We ran DFT-PBEsol on the band of the O-H stretch of weakly hydrogen-bonded OH bonded to Si (one mode per cell) at the reacting site after the step O-HfCl3* + Me2NNH2 → O-HfCl2(NHNMe2)* + HCl (earlier: HfCl4 binds at O-H and loses Cl as HCl) on α-cristobalite SiO<sub>2</sub>(101) surface with 4.9 single silanol groups per nm² (1.6 nm² cell) (remark: such values missed their lab check in r2SCAN+rVV10; the product may have lower forms) and found that its band position (harmonic approximation) is 3653 cm⁻¹.